Computed values

## 0.25 ML O(hcp)/Ru(0001)-(2×2), C atom (in C2H6Al; bonded to 3 H and Al, and to Ru of the surface) of reacted AlMe3 (split into C2H6Al (on O and Ru) and CH3 (on Ru)), adsorbed at a surface density of 0.99 × 10¹⁴ per cm²
r²SCAN ΔSCF on r²SCAN+rVV10 geometries results
remark: its lab check passed, but had no case like this; other products may be lower
core-level C 1s binding energy (from the Fermi level, calibrated to one measured line): 283.33 eV

## α-cristobalite SiO2(101) with 2.4 OSiMe3 and 2.4 OH per nm², C atom (in C5H8O2; bonded to O and 2 C, and to C of the surface) of reacted acetylacetone (enol) (turned into C6H11O2 (with CH3 from the slab, on Si)), coverage 0.61 per nm²
HSE06 ΔSCF on r²SCAN+rVV10 geometries results
remark: its lab check passed, but had no case like this; one of several forms of this termination; other products may be lower
core-level C 1s binding energy (from the vacuum level of the adsorbate-free surface, calibrated to one measured line): 291.59 eV

## bare monoclinic HfO2(-111), C atom (in C2H6N; bonded to 3 H and N; C-N 1.48 Å) of the adsorbed product of the step SiMe3(NMe2) → SiMe3* + NMe2*, coverage 0.76 per nm²
r²SCAN ΔSCF on r²SCAN+rVV10 geometries results
remark: its lab check passed, but had no case like this; the product may have lower forms
core-level C 1s binding energy (from the vacuum level of the adsorbate-free surface, calibrated to one measured line): 290.73 eV

## amorphous InGaZnO4 surface with OH at an areal density of 6.9 nm⁻², C atom (in C5H8InO3; bonded to H and 2 C) of the adsorbed product of the step O-In(acac)2* + H2O → O-In(OH)(acac)* + Hacac (earlier: In(acac)3 binds at O-H and loses acac as Hacac), adsorbed at a surface density of 0.86 × 10¹⁴ per cm²
PBEsol ΔSCF on r²SCAN+rVV10 geometries results
remark: its lab check passed, but had no case like this; one small patch, and a learned potential made the glass; the surface is metastable, as it has a lower form; the product may have lower forms
core-level C 1s binding energy (from the vacuum level of the adsorbate-free surface, calibrated to one measured line): 288.90 eV

## bare Mo(110), C atom (bonded to 3 H and C; one of 2 alike) of intact adsorbed 3-hexyne, coverage 0.89 per nm²
PBEsol ΔSCF on r²SCAN+rVV10 geometries results
remark: its lab check passed, but had no case like this
core-level C 1s binding energy (from the Fermi level, calibrated to one measured line): 284.81 eV

## hydroxylated α-Al2O3(0001) surface with 15.3 bridging OH groups per nm², C atom (in C3H8AlO2; bonded to H, O and 2 C) of the adsorbed product of the step O-AlMe(OiPr)* + H2O → O-Al(OH)(OiPr)* + CH4 (earlier: AlMe2(OiPr) monomer binds at O-H and loses Me as CH4), adsorbed at a surface density of 0.73 × 10¹⁴ per cm²
PBEsol ΔSCF on r²SCAN+rVV10 geometries results
remark: its lab check passed, but had no case like this; the product may have lower forms
core-level C 1s binding energy (from the vacuum level of the adsorbate-free surface, calibrated to one measured line): 290.55 eV

## bare Ir(111), C atom (in CH3; bonded to 3 H, and to Ir of the surface) of the adsorbed product of the step NMe2* → NMe* + CH3* (earlier: NMe2 is adsorbed alone), coverage 0.98 per nm²
r²SCAN ΔSCF on r²SCAN+rVV10 geometries results
remark: its lab check passed, but had no case like this; the product may have lower forms
core-level C 1s binding energy (from the Fermi level, calibrated to one measured line): 282.71 eV

## Cl-terminated Si(100)-(2×1) (one Cl per dimer atom), C atom (in C4H10AlO; bonded to 3 H and C; one of 2 alike) of reacted AlMe2(OiPr) (split into C4H10AlClO (with Cl from the slab, with no bond to the surface) and CH3 (on Si)), adsorbed at a surface density of 0.85 × 10¹⁴ per cm²
PBEsol ΔSCF on r²SCAN+rVV10 geometries results
remark: its lab check passed, but had no case like this; other products may be lower
core-level C 1s binding energy (from the vacuum level of the adsorbate-free surface, calibrated to one measured line): 289.44 eV